DFT results

- Pd2Co5Fe7 (P4/mmm, No. 123): PBEsol a 2.737 Å, c lattice constant 21.77 Å
- MoTa2N3 (P-6m2, No. 187), C substitutional on N (CN) (next to 6 Ta), 1 in 12: r2SCAN a 2.930 Å, c lattice constant 8.556 Å, average bond length at the dopant site (6 nearest neighbors) 2.218 Å, volume change per atom 0.345 %
- Ga8AgMg2 (Cmmm, No. 65): r2SCAN a 5.778 Å, lattice parameter b 5.800 Å, c lattice constant 11.99 Å
- Al2Rh (P-62m, No. 189): r2SCAN a 7.110 Å, c lattice constant 2.931 Å, calculated density 6.090 g cm⁻³, mean nearest-neighbor separation 2.570 Å, shortest interatomic contact 2.508 Å
- Ba6PN2 (P-1, No. 2): r2SCAN a 4.233 Å, lattice parameter b 9.654 Å, c lattice constant 9.727 Å
- Zr2InGa2 (P4/mbm), Si substituting for Ga, 25% Si: r2SCAN a 6.954 Å, c lattice constant 3.954 Å, mean nearest-neighbor distance d_NN of the dopant site 2.384 Å, volume change per atom -1.201 %
- indium bismuthide (P4/nmm, No. 129), Sc substitutional on In (ScIn), 1 in 16: PBEsol a 4.907 Å, c lattice constant 4.812 Å, average bond length at the dopant site (12 nearest neighbors) 3.408 Å, volume change per atom -0.847 %
- Ti3NbHfC5 (I4mm, No. 107), Zr substitutional on Hf (ZrHf), 1 in 5: r2SCAN a 3.143 Å, c lattice constant 22.09 Å, average bond length at the dopant site (6 nearest neighbors) 2.262 Å, volume change per atom 0.231 %
- HfSc3C2Sb2 (P3m1, No. 156), Ti substitutional on Sc (TiSc) (site 2 of 3), 1 in 12: r2SCAN a 3.404 Å, c lattice constant 14.02 Å, average bond length at the dopant site (3 nearest neighbors) 2.162 Å, volume change per atom -1.263 %
- Ti2Ge (P31m, No. 157), Al substitutional on Ge (AlGe) (site 1 of 2), 1 in 9: r2SCAN a 6.954 Å, c lattice constant 3.510 Å, average bond length at the dopant site (9 nearest neighbors) 2.626 Å, volume change per atom 0.544 %
- AgNiCa2C (P4/mmm, No. 123), Li substitutional on Ni (LiNi), 25% Li: r2SCAN a 5.131 Å, c lattice constant 3.717 Å, average bond length at the dopant site (2 nearest neighbors) 2.048 Å, volume change per atom 2.532 %
- Sn2BO3Cl (P321, No. 150): HSE06 a 4.857 Å, c lattice constant 6.324 Å, calculated density 4.263 g cm⁻³, mean nearest-neighbor separation 1.877 Å, average distance d_avg from Cl to the 14 nearest atoms 3.355 Å
- Al3InAs3Sb (P3m1, No. 156): HSE06 a 4.168 Å, c lattice constant 13.73 Å, calculated density 4.359 g cm⁻³, mean nearest-neighbor separation 2.514 Å, shortest interatomic contact 2.457 Å
- TlGeSbBr6 (P312, No. 149): HSE06 a 7.241 Å, c lattice constant 7.429 Å, calculated density 4.323 g cm⁻³, mean nearest-neighbor separation 2.879 Å, shortest interatomic contact 2.816 Å
- Co4Ni3 (Immm): PBEsol a 2.429 Å, lattice parameter b 3.517 Å, c lattice constant 17.04 Å, calculated density 9.398 g cm⁻³, mean nearest-neighbor separation 2.426 Å, shortest interatomic contact 2.423 Å
- TaIr (Pmma), Ge substituting for Ir (site 1 of 2), 1 in 12: r2SCAN a 13.80 Å, lattice parameter b 2.855 Å, c lattice constant 4.829 Å, average bond length at the dopant site (12 nearest neighbors) 2.828 Å, volume change per atom -0.043 %
- aluminum (I4/mmm, No. 139), Au on a lattice site (AuAl), 1 in 36: r2SCAN a 2.814 Å, c lattice constant 4.024 Å, average bond length at the dopant site (12 nearest neighbors) 2.834 Å, volume change per atom 0.072 %
- Fe2Lu (P63/mmc, No. 194), Ti substitutional on Lu (TiLu), 25% Ti: PBEsol (remark: doubtful) a 4.891 Å, c lattice constant 7.999 Å, average bond length at the dopant site (16 nearest neighbors) 2.876 Å, volume change per atom -3.479 %
- ZnCa2SrO4 (Cmcm, No. 63), Al substitutional on Zn (AlZn), 1 in 4: r2SCAN a 3.426 Å, lattice parameter b 11.44 Å, c lattice constant 11.68 Å, average bond length at the dopant site (4 nearest neighbors) 1.766 Å, volume change per atom 1.628 %
- MnPd6Ni (P4/mmm), Co substituting for Ni, 1 in 4: r2SCAN a 3.861 Å, c lattice constant 7.764 Å, average bond length at the dopant site (12 nearest neighbors) 2.721 Å, volume change per atom 0.174 %
- alpha-tellurium dioxide (P41212, No. 92), Hf substitutional on Te (HfTe), 1 in 8: r2SCAN a 4.946 Å, c lattice constant 7.277 Å, average bond length at the dopant site (4 nearest neighbors) 2.056 Å, volume change per atom -1.564 %
- Al4Ni2CoIr (R-3m, No. 166): r2SCAN a 4.112 Å, c lattice constant 20.14 Å
- Zn7NiY2 (P-4m2, No. 115): r2SCAN a 4.078 Å, c lattice constant 10.35 Å
- Fe2B (I4/mcm), Mg substituting for Fe, 1 in 16: PBEsol a 5.010 Å, c lattice constant 4.195 Å, average bond length at the dopant site (15 nearest neighbors) 2.512 Å, volume change per atom 1.999 %